Simulation summary

- wurtzite InP (space group P63mc), +3% uniaxial strain along [0001]: PBEsol lowest zone-center optical phonon frequency (negative if imaginary) 53.41 1/cm
- moncheite (PtTe2), -1.5% biaxial strain in the (10-10) plane: PBEsol lowest zone-center optical phonon frequency (negative if imaginary) 105.3 1/cm
- ordered Ta0.5Nb0.5N (space group Imm2): PBE lowest zone-center optical phonon frequency (negative if imaginary) 189.4 1/cm
- La2FeAlO6 (space group P4/mmm): CHGNet 0.3.0 (machine-learned potential) lowest zone-center optical phonon frequency (negative if imaginary) -89.08 1/cm
- YCo6Ge6 (space group P6/mmm): PET-OMat-S (machine-learned potential) lowest zone-center optical phonon frequency (negative if imaginary) -82.69 1/cm
- KZnLaH6 (space group P3m1), +1.5% shear strain between [0001] and [1-100]: PBEsol lowest zone-center optical phonon frequency (negative if imaginary) 116.6 1/cm, average high-frequency dielectric constant 6.946
- AlZrCN (space group P4/mmm), +1.5% biaxial strain in the (001) plane: PBE lowest zone-center optical phonon frequency (negative if imaginary) -78.95 1/cm
- ordered ZnS0.5Se0.5 (space group P3m1), +2% uniaxial strain along [11-20]: Stillinger-Weber (force field) lowest zone-center optical phonon frequency (negative if imaginary) 97.17 1/cm